[rev-vdW-DF2//r2SCAN+rVV10] α-cristobalite SiO2(101) with 4.9 single silanols per nm², reaction O-H* + SiMe3Cl → O-SiMe2Cl* + CH4 (first ligand exchange), 1.63 nm² cell (remark: r2SCAN+rVV10 missed its lab check on barriers; a lower path may exist; other bonds change too): activation energy with respect to the adsorbed reactant = 1.89 eV, transition state energy with respect to the isolated reactants = 1.40 eV, reverse activation energy from the adsorbed products = 2.91 eV, overall reaction barrier, maximum energy rise from any state to a subsequent state, including product desorption = 1.89 eV
[HSE06-D3(BJ)//r2SCAN+rVV10 with a CCSD(T) cluster correction] Si(110):H (1 H per top Si), etch step H2O2(g) → H2O (near the surface, with no covalent bond to it) + O (on the site's own Si and its neighbour Si), with the surface's Si-Si parted (the first reaction of H2O2 near the Si-Si back bond of (*Si)(*SiH)2Si(OH)), 1.25 nm² slab model (remark: r2SCAN+rVV10 missed its lab check on barriers; another bond may react more easily): reaction barrier measured from the adsorbed initial state = 1.11 eV, barrier height relative to the separated reactants = 0.77 eV, activation energy of the reverse reaction = 6.19 eV